alpha-GaN, substitutional Fe impurity at the Ga site paired with a F interstitial defect, charge -1, spin 5/2, about Cs symmetry, nucleus: F with 1 Fe at 1.95 Å and 2 Ga at 1.99 Å, part of the defect, 1.95 Å from the atom with the most spin; DD-PBE0 on HSE06 geometries; isotropic ¹⁹F hyperfine coupling a 70.9 MHz; axial ¹⁹F hyperfine coupling b (A∥ = a + 2b) 28.1 MHz; net spin on the atom (in its Voronoi cell) 0.072 electrons
4H-SiC, substitutional F impurity at the C site paired with a substitutional Ga impurity at the Si site, 4H polytype, charge +1, spin 1/2, on the hexagonal site of Si and the quasi-cubic site of C, about C1 symmetry, nucleus: F with 2 Si at 1.87 to 1.88 Å, part of the defect, 2.57 Å from the atom with the most spin; DD-PBE0 on HSE06 geometries (remark: this charge is never the stable one); isotropic ¹⁹F hyperfine coupling a 1683 MHz; axial ¹⁹F hyperfine coupling b (A∥ = a + 2b) 57.9 MHz; net spin on the atom (in its Voronoi cell) 0.118 electrons
ferroelectric orthorhombic HfO2, substitutional F impurity at the O site paired with an O vacancy, charge 0, spin 1/2, on the O site with 3 Hf at a mean 2.10 Å and the O site with 4 Hf at a mean 2.18 Å, about C1 symmetry, nucleus: F with 3 Hf at 2.13 to 2.33 Å, part of the defect, 2.33 Å from the atom with the most spin; DD-PBE0 on HSE06 geometries (remark: the electron may be partly the host's own); isotropic ¹⁹F hyperfine coupling a 157 MHz; axial ¹⁹F hyperfine coupling b (A∥ = a + 2b) 21.1 MHz; net spin on the atom (in its Voronoi cell) 0.054 electrons
hexagonal La2O3 (space group P-3m1), F on O's site next to Hf on La's site, charge -1, spin 1/2, on the O site with 6 La at a mean 2.73 Å, about C1 symmetry, nucleus: F with 5 La at 2.59 to 2.95 Å and 2 O at 2.92 to 2.97 Å, part of the defect, 2.76 Å from the atom with the most spin; DD-PBE0 on HSE06 geometries (remark: the cell is far too small for this state); isotropic ¹⁹F hyperfine coupling a 6.59 MHz; axial ¹⁹F hyperfine coupling b (A∥ = a + 2b) 0.66 MHz; net spin on the atom (in its Voronoi cell) 0.002 electrons